DFT results

Formula  Symmetry  Theory  Result
Na5Cu3(PO4)4  P-1  r2SCAN  Bader volume averaged over Na sites 8.5 Å3; Bader volume averaged over Cu sites 9.9 Å3; Bader volume averaged over P sites 2.8 Å3; Bader volume averaged over O sites 15.4 Å3
Hf2V4Zn3C3  C2/c  r2SCAN  Bader volume averaged over Hf sites 14.0 Å3; Bader volume averaged over V sites 9.8 Å3; Bader volume averaged over Zn sites 17.2 Å3; Bader volume averaged over C sites 11.3 Å3
Mg4Rh2PdAu  R-3m  r2SCAN  Bader volume averaged over Mg sites 5.3 Å3; Bader volume averaged over Rh sites 25.0 Å3; Bader volume averaged over Pd sites 24.9 Å3; Bader volume averaged over Au sites 27.1 Å3
HgBeTe2  I-42d  r²SCAN+rVV10  Bader volume averaged over Hg sites 28.2 Å3; Bader volume averaged over Be sites 3.1 Å3; Bader volume averaged over Te sites 39.8 Å3
Rh4Ir5  I4/mmm  r2SCAN  Bader volume averaged over Rh sites 13.3 Å3; Bader volume averaged over Ir sites 14.6 Å3
Ba2Sr13  P-1  r2SCAN  Bader volume averaged over Ba sites 53.1 Å3; Bader volume averaged over Sr sites 57.3 Å3
Ca2ThPuN4  P2/m  r2SCAN  Bader volume averaged over Ca sites 12.7 Å3; Bader volume averaged over Th sites 18.6 Å3; Bader volume averaged over Pu sites 17.2 Å3; Bader volume averaged over N sites 16.7 Å3
CaSn2Sb  P4/mmm  r²SCAN+rVV10  Bader volume averaged over Ca sites 14.3 Å3; Bader volume averaged over Sn sites 29.2 Å3; Bader volume averaged over Sb sites 34.0 Å3
Zr5Co2Ir  I4/mcm  r2SCAN  Bader volume averaged over Zr sites 15.7 Å3; Bader volume averaged over Co sites 19.2 Å3; Bader volume averaged over Ir sites 30.6 Å3
Mg3Au3Al2  P63/mcm  r2SCAN  Bader volume averaged over Mg sites 7.0 Å3; Bader volume averaged over Au sites 34.3 Å3; Bader volume averaged over Al sites 9.3 Å3
Pd4AuIn3  P4/mmm  r2SCAN  Bader volume averaged over Pd sites 17.5 Å3; Bader volume averaged over Au sites 19.3 Å3; Bader volume averaged over In sites 15.7 Å3
AuHfN  R-3m  r2SCAN  Bader volume averaged over Au sites 24.6 Å3; Bader volume averaged over Hf sites 11.4 Å3; Bader volume averaged over N sites 13.0 Å3
Pt5Zn4In  P4/mmm  r2SCAN  Bader volume averaged over Pt sites 18.7 Å3; Bader volume averaged over Zn sites 10.2 Å3; Bader volume averaged over In sites 14.1 Å3
LaYNi  P21/m  r2SCAN  Bader volume averaged over La sites 31.8 Å3; Bader volume averaged over Y sites 23.5 Å3; Bader volume averaged over Ni sites 25.4 Å3
C14H8Br2N2O2Re  P-1  r²SCAN+rVV10  Bader volume averaged over N sites 12.0 Å3; Bader volume averaged over H sites 6.4 Å3; Bader volume averaged over Re sites 14.2 Å3; Bader volume averaged over C sites 10.3 Å3; Bader volume averaged over O sites 20.0 Å3; Bader volume averaged over Br sites 37.3 Å3
Cs2AgPbF6  Fm-3m  r2SCAN  Bader volume averaged over Cs sites 34.0 Å3; Bader volume averaged over Ag sites 16.5 Å3; Bader volume averaged over Pb sites 18.0 Å3; Bader volume averaged over F sites 15.5 Å3